Computed values

## RbPt(SO4)2 (space group #2)
r2SCAN meta-GGA results
mean electron mass: 8.50 electron masses

## copper metaborate CuB2O4
r2SCAN meta-GGA results
gap slope with pressure: 0.2 meV/GPa
calculated gap slope with log volume: -0.04 eV
calculated least direct gap slope with log volume: -0.11 eV
log moment slope with log volume: 0.01
hydrostatic bulk modulus: 189 GPa

## NpO2I (space group #11)
r2SCAN+rVV10 results
electron mass (along a): 2.6 m_e
electron mass (along b): 5.2 m_e

## CsSmTe2 (space group R-3m)
r2SCAN+rVV10 results
distance to the next valence band: 0.00 eV

## K3Cr2HfSe6 (space group #12)
r2SCAN+rVV10 results
band centre from the Fermi level (filled shells, Se 4p): -3.70 eV

## Pd2As2O7 (space group C2/c)
r2SCAN meta-GGA results
electrons per atom (filled shells, O 2p): 4.9
band centre from the valence band top (filled shells, O 2p): -4.29 eV

## CuZn(SO4)2 (space group #12)
r2SCAN meta-GGA results
mean electron mass: 12.00 electron masses

## Fe3Ni12Rh (space group #123)
r2SCAN meta-GGA results
mean Bader charge (Fe): 0.52 e
mean Bader charge (Ni): -0.10 e
mean Bader charge (Rh): -0.32 e

## Cu4Ti7S16 (space group #160)
r2SCAN meta-GGA results
energy of formation: -1.25 eV per atom

## CsFeInCl6 (space group C2)
r2SCAN+U+rVV10 shifted to the HSE06 gap results
onset of direct absorption at 1 per μm: 3.57 eV
calculated onset above band gap: 0.03 eV
onset of direct absorption at 10 per μm: 5.30 eV
direct absorption at 589 nm: 0.00 per μm
efficiency of an ideal solar cell 0.5 μm thick by direct absorption: 0.5 %

## C28H16N10NiS4 (space group I-4)
r2SCAN+rVV10 shifted to the HSE06 gap results
calculated onset above band gap: 0.38 eV
onset of direct absorption at 10 per μm: 2.66 eV
direct absorption at 589 nm: 0.00 per μm
efficiency of an ideal solar cell 0.5 μm thick by direct absorption: 11.8 %

## Sr4Nb3VO12 (space group #229)
r2SCAN+U results
largest spin moment within a sphere: 1.80 μB